First-principles data

HSE06 on r2SCAN geometries run on amorphous phase of InGaZnO4 (270 K/ps quench), O atom (bonded to 2 Ga and 1 Zn at 1.83 to 1.92 Å), defect-free, melt-quenched sample 8 (remark: such values missed their lab check; a learned potential made the glass) finished: quadrupole coupling C_Q of ¹⁷O = 4.77 MHz
HSE06 on r2SCAN geometries run on a-GaZnO (Ga:Zn = 1:1), O atom (bonded to 4 Zn; 3.04 Å from the defect) at an O vacancy holding one H (charge +1; as H on metal; the missing O was bonded to 2 Ga and 2 Zn; nearest metals Zn at 1.8 Å, Zn at 2.0 Å, Ga at 2.5 Å, Zn at 3.0 Å and Ga at 3.0 Å) (remark: such values missed their lab check; a learned potential made the glass) finished: quadrupole coupling C_Q of ¹⁷O = -0.66 MHz
HSE06 on r2SCAN geometries run on amorphous In-Ga-Zn oxide (In:Ga:Zn = 4:1:1), O atom (bonded to 3 In; 1.64 Å from the defect) at interstitial H (charge +1; as a hydroxyl; nearest metals Zn at 2.4 Å, In at 2.5 Å, In at 2.6 Å, In at 2.7 Å and In at 2.7 Å) (remark: such values missed their lab check; a learned potential made the glass; the sign means little, as η is near 1) finished: quadrupole coupling C_Q of ¹⁷O = 1.42 MHz
LAK on r2SCAN geometries run on amorphous In-Ga-Zn oxide (In:Ga:Zn = 3:1:2), O atom (bonded to 3 In and 1 Zn at 1.99 to 2.31 Å), defect-free, quenched sample 1 (remark: such values missed their lab check; a learned potential made the glass) finished: quadrupole coupling C_Q of ¹⁷O = -1.24 MHz
HSE06 on r2SCAN geometries run on a-InGaO (In:Ga = 3:1), O atom (bonded to 1 In and 2 Ga; 3.04 Å from the defect) at an O vacancy holding two H (charge +2; as one H on metal and a hydroxyl; the missing O was bonded to 1 In and 2 Ga; nearest metals Ga at 1.7 Å, Ga at 2.2 Å, In at 2.4 Å, In at 3.2 Å and Ga at 3.4 Å) (remark: such values missed their lab check; a learned potential made the glass; includes a lasting rearrangement of the glass) finished: quadrupole coupling C_Q of ¹⁷O = 3.45 MHz
HSE06 on r2SCAN geometries run on amorphous phase of In-Ga-Zn-O with 2:1:2 cation stoichiometry, O atom (bonded to 2 In and 1 Zn; 3.60 Å from the defect) at an O vacancy holding one H (charge +1; as H on metal; the missing O was bonded to 2 In and 2 Zn; nearest metals In at 2.1 Å, In at 2.3 Å, Zn at 2.5 Å, Zn at 3.1 Å and In at 3.7 Å) (remark: such values missed their lab check; a learned potential made the glass; the sign means little, as η is near 1) finished: quadrupole coupling C_Q of ¹⁷O = 4.37 MHz
HSE06 on r2SCAN geometries run on amorphous phase of In-Ga-Zn-O with 1:2:1 cation stoichiometry, O atom (bonded to 2 Ga and 1 Zn at 1.82 to 1.99 Å), defect-free, melt-quenched sample 4 (remark: such values missed their lab check; a learned potential made the glass) finished: quadrupole coupling C_Q of ¹⁷O = 4.85 MHz
LAK on r2SCAN geometries run on amorphous In2O3, O atom (of a hydroxyl; neighbours In at 2.17 Å (which has 6 O), In at 2.37 Å (6 O), In at 2.45 Å (5 O); H at 0.976 Å; 0.98 Å from the defect) at an O vacancy holding two H (charge +2; as one H on metal and a hydroxyl; the missing O was bonded to 4 In; nearest metals In at 2.0 Å, In at 2.3 Å, In at 2.4 Å, In at 3.0 Å and In at 3.7 Å) (remark: such values missed their lab check; a learned potential made the glass) finished: quadrupole coupling C_Q of ¹⁷O = -5.74 MHz, field-gradient asymmetry η = 0.27
HSE06 on r2SCAN geometries run on a-InZnO (In:Zn = 5:1), O atom (bonded to 3 In and 1 Zn; 3.50 Å from the defect) at interstitial H (charge -1; as H on metal; nearest metals In at 1.8 Å, In at 2.6 Å, In at 2.7 Å, In at 3.0 Å and In at 3.1 Å) (remark: such values missed their lab check; a learned potential made the glass; usually not the lowest form at this charge; the sign means little, as η is near 1) finished: quadrupole coupling C_Q of ¹⁷O = -2.06 MHz
LAK on r2SCAN geometries run on amorphous In-Ga oxide (In:Ga = 2:1), O atom (bonded to 2 In and 1 Ga; 3.82 Å from the defect) at an O vacancy holding two H (charge 0; as two H on metals; the missing O was bonded to 3 In and 1 Ga; nearest metals Ga at 1.9 Å, In at 2.2 Å, In at 2.3 Å, In at 2.5 Å and In at 3.4 Å) (remark: such values missed their lab check; a learned potential made the glass) finished: quadrupole coupling C_Q of ¹⁷O = 4.85 MHz
LAK on r2SCAN geometries run on amorphous phase of In-Ga-Zn-O with 10:1:1 cation stoichiometry, O atom (bonded to 4 In; 3.82 Å from the defect) at an O vacancy holding one H (charge +1; as H on metal; the missing O was bonded to 3 In; nearest metals In at 1.9 Å, In at 2.2 Å, In at 2.8 Å, In at 3.3 Å and In at 3.6 Å) (remark: such values missed their lab check; a learned potential made the glass) finished: quadrupole coupling C_Q of ¹⁷O = 4.34 MHz
DFT-r2SCAN run on amorphous phase of In-Ga-Zn-O with 1:3:6 cation stoichiometry, O atom (bonded to 1 In, 1 Ga and 2 Zn at 2.01 to 2.19 Å), defect-free, melt-quenched sample 2 (remark: such values missed their lab check; a learned potential made the glass; the sign means little, as η is near 1) finished: quadrupole coupling C_Q of ¹⁷O = 2.68 MHz, field-gradient asymmetry η = 0.92
HSE06 on r2SCAN geometries run on amorphous phase of In-Ga-Zn-O with 2:2:1 cation stoichiometry, O atom (bonded to 2 In and 1 Ga; 3.49 Å from the defect) at interstitial H (charge -1; as H on metal; nearest metals In at 1.7 Å, In at 3.1 Å, In at 3.2 Å, Ga at 3.4 Å and Ga at 3.5 Å) (remark: such values missed their lab check; a learned potential made the glass; usually not the lowest form at this charge; includes a lasting rearrangement of the glass) finished: quadrupole coupling C_Q of ¹⁷O = 5.74 MHz
HSE06 on r2SCAN geometries run on amorphous In-Ga-Zn oxide (In:Ga:Zn = 4:2:3), O atom (bonded to 4 In at 2.16 to 2.26 Å), defect-free, quenched sample 2 (remark: such values missed their lab check; a learned potential made the glass) finished: quadrupole coupling C_Q of ¹⁷O = 2.59 MHz
HSE06 on r2SCAN geometries run on a-Ga2O3, O atom (bonded to 3 Ga at 1.85 to 2.00 Å), defect-free, melt-quenched sample 2 (remark: such values missed their lab check; a learned potential made the glass) finished: quadrupole coupling C_Q of ¹⁷O = 4.87 MHz
LAK on r2SCAN geometries run on a-GaZnO (Ga:Zn = 5:1), O atom (bonded to 2 Ga and 1 Zn; 3.28 Å from the defect) at an O vacancy holding one H (charge -1; as H on metal; the missing O was bonded to 2 Ga and 1 Zn; nearest metals Ga at 1.2 Å, Ga at 1.8 Å, Zn at 2.5 Å, Ga at 3.3 Å and Ga at 3.3 Å) (remark: such values missed their lab check; a learned potential made the glass; metals trap two of the electrons, and in HSE06 such forms are almost never as stable as charge +1) finished: quadrupole coupling C_Q of ¹⁷O = 5.46 MHz
HSE06 on r2SCAN geometries run on a-InGaO (In:Ga = 1:2), O atom (bonded to 1 In and 2 Ga; 2.65 Å from the defect) at an O vacancy holding two H (charge 0; as two H on metals; the missing O was bonded to 1 In and 2 Ga; nearest metals Ga at 1.9 Å, In at 2.4 Å, In at 3.1 Å, Ga at 3.3 Å and Ga at 3.4 Å) (remark: such values missed their lab check; a learned potential made the glass; includes a lasting rearrangement of the glass) finished: quadrupole coupling C_Q of ¹⁷O = 5.18 MHz
HSE06 on r2SCAN geometries run on a-GaZnO (Ga:Zn = 1:5), O atom (bonded to 1 Ga and 3 Zn; 2.62 Å from the defect) at an O vacancy holding one H (charge -1; as H on metal; the missing O was bonded to 4 Zn; nearest metals Zn at 1.4 Å, Zn at 1.6 Å, Zn at 1.8 Å, Zn at 2.2 Å and Zn at 3.6 Å) (remark: such values missed their lab check; a learned potential made the glass; metals trap two of the electrons, and in HSE06 such forms are almost never as stable as charge +1) finished: quadrupole coupling C_Q of ¹⁷O = -3.22 MHz
LAK on r2SCAN geometries run on amorphous phase of In-Ga-Zn-O with 2:3:1 cation stoichiometry, O atom (bonded to 1 In, 2 Ga and 1 Zn; 3.45 Å from the defect) at interstitial H (charge +1; as a hydroxyl; nearest metals Ga at 2.4 Å, Zn at 2.8 Å, In at 2.8 Å, In at 3.4 Å and In at 3.5 Å) (remark: such values missed their lab check; a learned potential made the glass) finished: quadrupole coupling C_Q of ¹⁷O = -2.11 MHz
DFT-r2SCAN run on a-InZnO (In:Zn = 1:5), O atom (bonded to 1 In and 3 Zn; to 2 In and 3 Zn without the defect; 3.92 Å from the defect) at interstitial H (charge +1; as a hydroxyl; nearest metals Zn at 2.4 Å, Zn at 2.5 Å, Zn at 2.6 Å, Zn at 2.6 Å and Zn at 2.7 Å) (remark: such values missed their lab check; a learned potential made the glass; includes a lasting rearrangement of the glass) finished: quadrupole coupling C_Q of ¹⁷O = 2.25 MHz, field-gradient asymmetry η = 0.67
HSE06 on r2SCAN geometries run on amorphous phase of In-Ga-Zn-O with 2:1:1 cation stoichiometry, O atom (bonded to 1 In and 3 Ga; 2.77 Å from the defect) at an O vacancy holding one H (charge +1; as H on metal; the missing O was bonded to 2 Ga and 1 Zn; nearest metals Ga at 1.9 Å, Zn at 1.9 Å, Ga at 2.4 Å, Ga at 2.4 Å and Ga at 3.4 Å) (remark: such values missed their lab check; a learned potential made the glass) finished: quadrupole coupling C_Q of ¹⁷O = 2.15 MHz
r2SCAN with semicore states run on amorphous phase of In-Ga-Zn-O with 1:4:1 cation stoichiometry, O atom (bonded to 1 In, 2 Ga and 1 Zn at 1.89 to 2.43 Å), defect-free, melt-quenched sample 2 (remark: such values missed their lab check; a learned potential made the glass) finished: quadrupole coupling C_Q of ¹⁷O = 5.15 MHz
LAK on r2SCAN geometries run on amorphous phase of In-Ga-Zn-O with 5:1:3 cation stoichiometry, O atom (bonded to 2 In, 1 Ga and 1 Zn; 3.52 Å from the defect) at interstitial H (charge +1; as a hydroxyl; nearest metals Zn at 2.4 Å, In at 2.7 Å, Ga at 2.8 Å, In at 2.8 Å and Zn at 3.0 Å) (remark: such values missed their lab check; a learned potential made the glass) finished: quadrupole coupling C_Q of ¹⁷O = 3.38 MHz
DFT-r2SCAN run on amorphous phase of In-Ga-Zn-O with 3:2:1 cation stoichiometry, O atom (bonded to 1 In and 2 Ga; 3.05 Å from the defect) at an O vacancy holding one H (charge -1; as H on metal; the missing O was bonded to 3 In and 1 Ga; nearest metals Ga at 2.0 Å, In at 2.3 Å, In at 2.3 Å, In at 2.8 Å and Zn at 3.5 Å) (remark: such values missed their lab check; a learned potential made the glass; it may ionize in a larger cell; metals trap two of the electrons, and in HSE06 such forms are almost never as stable as charge +1; includes a lasting rearrangement of the glass) finished: quadrupole coupling C_Q of ¹⁷O = 5.80 MHz, field-gradient asymmetry η = 0.51
DFT-r2SCAN run on amorphous In-Zn oxide (In:Zn = 1:3), O atom (bonded to 2 In and 1 Zn at 2.08 to 2.14 Å), defect-free, quenched sample 4 (remark: such values missed their lab check; a learned potential made the glass) finished: quadrupole coupling C_Q of ¹⁷O = 4.23 MHz, field-gradient asymmetry η = 0.69
HSE06 on r2SCAN geometries run on a-InZnO (In:Zn = 1:2), O atom (bonded to 2 In and 1 Zn; to 2 In and 2 Zn without the defect; 2.85 Å from the defect) at an O vacancy (charge +2; the missing O was bonded to 4 In; nearest metals In at 2.4 Å, In at 2.4 Å, In at 2.5 Å, In at 2.7 Å and Zn at 3.0 Å) (remark: such values missed their lab check; a learned potential made the glass; the structure isn't a minimum in HSE06; the sign means little, as η is near 1) finished: quadrupole coupling C_Q of ¹⁷O = 5.02 MHz
HSE06 on r2SCAN geometries run on a-GaZnO (Ga:Zn = 2:1), O atom (bonded to 3 Ga at 1.83 to 2.03 Å), defect-free, melt-quenched sample 2 (remark: such values missed their lab check; a learned potential made the glass) finished: quadrupole coupling C_Q of ¹⁷O = 6.16 MHz
r2SCAN with semicore states run on a-InGaO (In:Ga = 1:5), O atom (bonded to 3 Ga at 1.84 to 1.96 Å), defect-free, melt-quenched sample 2 (remark: such values missed their lab check; a learned potential made the glass) finished: quadrupole coupling C_Q of ¹⁷O = 6.17 MHz